Simulation summary

| formula | system | theory | remark | binding energy (positive if bound) relative to 2 separate atoms of interstitial H 5.5 Å into the ZnO (Fermi level at the VBM of ZnO) [eV] |
|---|---|---|---|---|
| Zn vacancy with added 2 H near the interface of amorphous Al2O3 on ZnO(11-20) | 2.3 Å from interface 1 on the ZnO side | HSE | one site in one model; the defect moves or rebonds away from this site; not checked against measurements | 2.09 |